Calculated properties

When substitutional germanium on the zinc site in tetragonal ZnV2O4 (1 in 4) is calculated with hybrid DFT (HSE06) (remark: not the ground state), the density of states within about 0.4 eV of the Fermi level is 0.007 states/eV per atom, the net spin moment of the cell is 16 μB and the largest spin moment on one atom is 1.664 μB. When a neutral platinum interstitial in ZrPt5As (P4/mmm) (28-atom cell, from the pure elements) is calculated with DFT (PBEsol), the formation energy is 2.20 eV. When a MgHfZrPd(110) slab (P4mm) (6.9 Å film) is calculated with DFT (r2SCAN), the work function is 3.81 eV. We ran revPBE0 on FeBiSbF8 (Cm) and found that its largest spin moment on one atom is 3.750 μB. When Hg substituting for Ga in D03 Fe3Ga (Fm-3m) (25% Hg) is calculated with PBEsol+DMFT, the largest lasting moment of a d shell in the paramagnet is 2.336 μB and the largest instantaneous moment of a d shell is 2.611 μB. We ran optB86b-vdW on AuCuIn2Sn4 (P3m1) and found that its density of states within about 0.4 eV of the Fermi level is 0.475 states/eV per atom. When WSnS4 (Cm) is calculated with r²SCAN+rVV10, the formation energy is -0.44 eV per atom. We ran hybrid DFT (HSE06) on substitutional germanium on the lead site in Ti6Pb2O (P-3m1) (1 in 6) and found that its density of states within about 0.4 eV of the Fermi level is 0.597 states/eV per atom. We ran optB88-vdW on MnP-type WP (Pnma) and found that its density of states within about 0.4 eV of the Fermi level is 0.467 states/eV per atom. We ran DFT (PBEsol) on a La5NS4(100) slab (R-3m) (13.6 Å film) and found that its work function is 3.52 eV. When a neutral Zr-on-Co antisite in ZrNbCo4 (F-43m) (24-atom cell) is calculated with DFT (PBEsol), the density of states within about 0.4 eV of the Fermi level is 1.286 states/eV per atom, the net spin moment of the cell is 0.000 μB and the largest spin moment on one atom is 0.000 μB. When BiNbO4 (C2/c) is calculated with hybrid DFT (HSE06), the computed widest gap near the Fermi level is 3.698 eV and the computed gap between filled and empty levels is 3.698 eV. In the lab, BiNbO4 (phase not stated) shows a band gap of 2.6 eV. We ran r²SCAN+SOC on V substituting for Ta in TaB (Cmcm) (1 in 14) (remark: doubtful: it includes the strain energy of another functional's geometry) and found that its substitution energy is 0.29 eV. We ran mBEEF on VMnGa (I4mm) and found that its density of states within about 0.4 eV of the Fermi level is 0.757 states/eV per atom. We ran PBEsol+DMFT on Ir substituting for Co in MnCo2Al (Fm-3m) (1 in 16) and found that its largest lasting moment of a d shell in the paramagnet is 3.228 μB and its largest instantaneous moment of a d shell is 3.452 μB. We ran hybrid DFT (HSE06) on V8W (I4/mmm) and found that its density of states within about 0.2 eV of the Fermi level is 1.126 states/eV per atom.